Lu,Ta-codoped polar orthorhombic ZrO2 (Pca2₁) with 3.12% Lu and 3.12% Ta on the cation sites, zero stress, one Zr30LuTaO64 special quasirandom structure (SQS)
functional: r2SCAN meta-GGA
remark: not checked against measurements
mean high-frequency relative permittivity: 5.03

cyclic C(CH3)CH2CH2CH2CH2 adsorbed on the Ir(211) surface
functional: optB88-vdW//rev-vdW-DF2
remark: the same calculation in rev-vdW-DF2 missed its lab check
formation energy relative to CH4(g) and H2(g): 3.24 eV

t-phase ZrO2 (space group P42/nmc) with 12.5 cation% Ge, zero stress, one Zr28Ge4O64 special quasirandom structure (SQS)
functional: HSE06 hybrid DFT
remark: not checked against measurements; the tetragonal cell is distorted, and is tetragonal only on average
mean high-frequency relative permittivity: 4.60

zinc-blende AlSb, substitutional Ta on the Al site
functional: HSE06 hybrid DFT
zero-phonon line energy E_ZPL for capture of an electron by the defect with charge +1: 1.41 eV
lattice relaxation energy for electron capture by the +1 charge state: 0.09 eV
photoluminescence peak energy for radiative recombination of a conduction-band electron with the defect in charge state +1: 1.32 eV
PL FWHM (300 K, electron capture, initial charge +1): 0.16 eV

an isolated pair of neutral B and Sb atoms, lowest electronic state found, relative to the separate atoms
functional: scalar-relativistic PBE0
remark: not checked against measurements
interatomic potential energy U(r) at r = 0.9 Å: 73.96 eV
interatomic potential energy U(r) at r = 1 Å: 47.75 eV
interatomic potential energy U(r) at r = 1.1 Å: 30.92 eV
interatomic potential energy U(r) at r = 1.2 Å: 19.61 eV
interatomic potential energy U(r) at r = 1.3 Å: 11.84 eV
interatomic potential energy U(r) at r = 1.4 Å: 6.514 eV

gas-phase reaction Al(C2H5)3 → Al(C2H5)2(CH2) + CH3
functional: ωB97M-V//PBE0-D3(BJ)
remark: not checked against measurements
reaction enthalpy at 298 K: 343.2 kJ/mol

HfZrO4 (P-1), Cr on Hf's site, an ordered alloy
functional: r2SCAN meta-GGA
local magnetic moment on the Cr atom in charge state 0, within its PAW sphere: 1.93 μ_B
local magnetic moment on the Cr atom in charge state -1, within its PAW sphere: 2.65 μ_B
local magnetic moment on the Cr atom in charge state -2, within its PAW sphere: 3.29 μ_B

gas-phase dissociation RhMeF⁺ → RhF⁺ + CH3
functional: ωB97M-V//ωB97X-D3(BJ)
remark: not checked against measurements
0 K dissociation energy: 2.32 eV

rhombohedral AlF3, C interstitial
functional: r2SCAN with HSE06 band edges
remark: a lower state may be missing; an unsure finite-size correction; the host's gap may be too narrow
trap level Et − Ev (2+/1+): 3.91 eV
trap depth Ec − Et (2+/1+): 6.61 eV

Sn at the Σ7 (321)[-111] symmetric tilt grain boundary in bcc Mo, one solute atom per 0.93 nm²
functional: DFT (PBEsol)
remark: only its sign in r2SCAN was checked against measurements
Rice-Wang embrittlement energy per solute atom, signed negative for embrittlers and positive for cohesion enhancers, solute at its lowest-energy site on either fracture surface: -1.79 eV

SiO2(101) surface (α-cristobalite) bearing 4.9 OH/nm² as single silanols, reaction O-H* + SiPh(OMe)3 → O-SiPh(OMe)2* + MeOH (first ligand exchange), cell cross-section 1.63 nm² parallel to the surface
functional: HSE06-D3(BJ)//r2SCAN+rVV10
remark: r2SCAN+rVV10 missed its lab check on barriers; a higher saddle may lie on the way
forward reaction barrier from the adsorbed state: 1.26 eV
ΔETS with reactants at infinite separation as reference: 0.00 eV
backward barrier from the adsorbed products: 1.19 eV
ΔE‡_overall, largest rise from any state to a subsequent one, desorption step included: 1.26 eV

Co-decorated Σ11 (332)[1-10] STGB of FCC Cu, on Cu sites, solute coverage 3.34 atoms/nm²
functional: r2SCAN + Landauer transport
remark: this method missed its lab check on pure metals' clean boundaries; the solute hardly binds there; the solute's site lies off the boundary plane; what a magnetic solute adds depends strongly on the functional; may not be converged
spin-up areal resistance: 0.381 fΩ m²
spin-down specific resistance: 0.773 fΩ m²

the aqueous reaction HF + SiF3(OSiH3) → SiF4 + SiH3(OH), undissociated molecules at 1 mol/L in pure water, no explicit solvent
functional: DLPNO-CCSD(T)/CBS//B3LYP-D4 plus ωB97M-V/SMD solvation
remark: checked against only a few measurements; the continuum hydrates HF too weakly
ΔG at 25 °C: -10.4 kJ/mol

bixbyite (Ia-3) In2O3 with a hydroxylated (111) face carrying bridging OH at an areal density of 3.4 nm⁻², surface O atom (bonded to 3 In, and to Hf of the adsorbate; 0.3 Å below the adsorbate-free surface's top heavy atom) beside the adsorbed product of the step O-H* + Hf(NMe2)4 → O-Hf(NMe2)3* + HNMe2, θ = 0.56 nm⁻²
functional: r2SCAN+rVV10
remark: the product may have lower forms
shortest O–In bond: 2.17 Å
maximum O–In bond length: 2.40 Å
r(O_surf–Hf_ads): 2.04 Å

substitutional O at the Ru site 4.2 Å below the Al/Ru-terminated RuAl(110) surface, O moves off-site on relaxation
functional: rev-vdW-DF2
remark: this method missed its lab check on pure metals
ΔE for host + H2O(g) → host with O replacing one Ru + H2(g) + Ru(s): 2.32 eV

amorphous HfO2 with 6.7 F per nm², reaction F* + RuO4 → RuO4F* (bound by one of its O in the place of that F), 1.19 nm² cell
functional: r2SCAN+rVV10
remark: one patch of a glass that a learned potential made; the slab has a lower form
Bader net atomic charge of the reacting Hf at the saddle point: 2.79 e
Bader net atomic charge of the reacting F at the saddle point: -0.77 e
Bader net atomic charge of the reacting Ru at the saddle point: 2.48 e
Bader net atomic charge of the reacting O at the saddle point: -0.88 e

amorphous In-Zn oxide (In:Zn = 5:1), O atom (of those within 4 Å) whose 1s level changes most at interstitial H (charge -1)
functional: LAK ΔSCF on r2SCAN geometries
remark: not checked against measurements; a learned potential made the glass; without the cell's charged background, about 0.2 eV higher per unit of positive charge; some sites include a lasting rearrangement of the glass; most sites probably have a lower form
avg. ΔBE(O 1s) (8 sites, vs. mean O BE of the defect-free film): -0.26 eV
lowest of 8 site-resolved oxygen 1s binding-energy shifts, with the oxygen mean in the defect-free film taken as zero: -0.66 eV
O 1s core-level binding energy shift relative to the O average in the defect-free film (maximum over 8 sites): 0.17 eV
O 1s core-level shift (CLS) averaged over the 3 sites with 3 In as bonded neighbours and referenced to the mean O binding energy in the defect-free film: -0.50 eV
chemical shift of the O 1s binding energy with respect to its average in the defect-free film, averaged over the 3 O atoms bound to 3 In and 1 Zn: -0.22 eV

amorphous In-Ga-Zn-O (In:Ga:Zn = 3:1:1), 12 O atoms (those within 4 Å of the defect) at an O vacancy holding one H (charge +1; as H on metal; the missing O was bonded to 3 In; nearest metals In at 2.0 Å, In at 2.1 Å, In at 2.2 Å, In at 3.2 Å and Ga at 3.6 Å)
functional: r2SCAN meta-GGA
remark: not checked against measurements; a learned potential made the glass; without the cell's charged background, about 0.2 eV higher per unit of positive charge
average O 1s XPS binding-energy shift (initial-state approximation, referenced to the same atoms without the defect): 0.15 eV

IrAl (Pm-3m), random distribution of Cu on the Al sublattice, 11.8 defects per 100 lattice sites, i.e. 24% of the Al sublattice
functional: r2SCAN on PBEsol geometries
DOS at EF: 0.29 states/(eV atom)

amorphous In-Ga-Zn-O (In:Ga:Zn = 2:2:1), Ga atom (bonded to 4 O at 1.81 to 1.87 Å) (the higher in coupling of 2 such), melt-quench model no. 3, without defects
functional: r2SCAN meta-GGA
remark: such values missed their lab check; a learned potential made the glass
⁷¹Ga C_Q: -13.5 MHz
electric field gradient asymmetry parameter: 0.70

atomic N adsorbed on Ru/Si-terminated CsCl-type RuSi(110)
functional: rev-vdW-DF2
smallest bond length between N of the adsorbate and Si of the surface: 1.73 Å
smallest bond length between N of the adsorbate and Ru of the surface: 1.98 Å

amorphous InGaZnO4 generated with a cooling rate of 3 K/ps, O atom (bonded to 1 In and 3 Zn; 3.05 Å from the defect) at an O vacancy (charge +2; the missing O was bonded to 1 In and 2 Ga; nearest metals Ga at 2.4 Å, Zn at 2.7 Å, Ga at 2.7 Å, In at 2.8 Å and Zn at 2.8 Å)
functional: r2SCAN meta-GGA
remark: not checked against measurements; a learned potential made the glass; without the cell's charged background, about 0.2 eV higher per unit of positive charge; with the core hole its sign may differ
initial-state ΔBE(O 1s) vs. the O mean in the defect-free film: 0.37 eV
initial-state O 1s core-level binding energy shift relative to the same atom in the defect-free structure: 0.11 eV

substitutional Al on Ni sites at the Σ11 (113)[1-10] symmetric tilt grain boundary of fluorite-type NiSi2, A = 0.72 nm² per solute
functional: r2SCAN meta-GGA
remark: not checked against measurements
energy of the solute at its most stable segregation site minus that on a substitutional site in bulk NiSi2: -0.52 eV

hcp Ru(0001) under a thin melt-quenched Al2O3 layer, layer of 49 atoms per nm², mean of 2 samples, 101 Å² surface cell
functional: r2SCAN meta-GGA
remark: not checked against measurements; a learned potential made the layer
fraction of reflected electrons with conserved in-plane wavevector: 0.56
fraction of electrons undergoing interband reflection: 0.37

Si-terminated bare CoSi2(111) surface (outermost trilayer Si-Co-Si), surface Si atom (bonded to 3 Co and 3 Si, and to C of the adsorbate; 0.1 Å below the adsorbate-free surface's top heavy atom) beside intact adsorbed Pt(MeCp)Me3, θ = 0.91 nm⁻²
functional: r2SCAN ΔSCF on r2SCAN+rVV10 geometries
remark: its lab check passed, but had no case like this
binding energy of the Si 2p3/2 photoemission line (zero at the Fermi level, calibrated using one measured line): 99.15 eV
Si 2p3/2 core-level shift with respect to the substrate line: -0.23 eV
initial-state contribution to the Si 2p3/2 core-level shift relative to the substrate peak: -0.04 eV
screening component of the substrate-referenced silicon 2p3/2 binding-energy shift: -0.19 eV

ZrO2 (Pca21), Ce on Zr's site
functional: HSE06 hybrid DFT
remark: the carriers may be the host's own; a charge may not be stable; not checked against measurements
max. stable charge state q: 2 e

bcc Li, crystal structure from r2SCAN
functional: DFT (PBEsol)
ρ₀λ figure of merit in the constant-mean-free-path approximation: 9.66 ×10⁻¹⁶ Ω m²

aqueous oxidation of the Si-H bond of Si(OSiH3)3-H (a cluster model of silicon's native oxide) by H2O2 with NH3, nonconcerted oxidation, 3 additional explicit H₂O, 1 M preformed etchant complex
functional: PBE0-D3(BJ)/SMD//B3LYP-D4
remark: this method missed its lab check; the change with temperature is unreliable
log10 of the Eyring rate constant per bond (s⁻¹) at 80 °C and 1 M preassociated etchant: 0.0

amorphous oxide of In and Zn in the atomic ratio 1:1, O atom (bonded to 3 In and 1 Zn; 2.95 Å from the defect) at an O vacancy holding two H (charge +2; as one H on metal and a hydroxyl; the missing O was bonded to 4 In; nearest metals In at 2.0 Å, In at 2.1 Å, In at 2.4 Å, In at 2.6 Å and In at 3.5 Å)
functional: LAK on r2SCAN geometries
remark: such values missed their lab check; a learned potential made the glass
C_Q (e²qQ/h) of ¹⁷O: 1.05 MHz

H2 on Al-terminated Al3Ta(110)
functional: optB88-vdW//rev-vdW-DF2
remark: the same calculation in rev-vdW-DF2 missed its lab check
chemisorption or physisorption energy (negative if bound): -0.07 eV

H-covered Ge(110) with one adatom bound to each topmost Ge, etch step (*Ge)(*GeH)2GeF + HF(g) + H2O(g) → (*Ge)(*GeH)GeF2 + *GeH2 + H2O(g) (HF breaking the Ge-Ge chain bond, with H2O as the proton's relay), computational cell spanning 1.36 nm² in the surface plane
functional: HSE06-D3(BJ)//r2SCAN+rVV10
remark: not checked against measurements
pre-reaction coadsorption energy of the two molecules (negative values indicate binding): -0.89 eV
E(separated products) − E(separated reactants): 0.59 eV
reaction energy ΔEr (free reactants to adsorbed products, desorption excluded): 0.30 eV
energy required to desorb the volatile reaction product: 0.29 eV

amorphous In-Ga-Zn oxide (In:Ga:Zn = 2:1:1), O atom (neighbours In at 2.09 Å (which has 5 O), In at 2.13 Å (4 O), In at 2.29 Å (6 O), In at 2.30 Å (6 O); 2.55 Å from the defect) at an O vacancy (charge +2; the missing O was bonded to 3 In; nearest metals In at 2.2 Å, In at 2.5 Å, Ga at 2.7 Å, Zn at 2.7 Å and Zn at 2.8 Å)
functional: HSE06 ΔSCF on r2SCAN geometries
remark: not checked against measurements; a learned potential made the glass; includes a lasting rearrangement of the glass; without the cell's charged background, about 0.2 eV higher per unit of positive charge
EB(O 1s) − ⟨EB(O 1s, defect-free film)⟩: 0.64 eV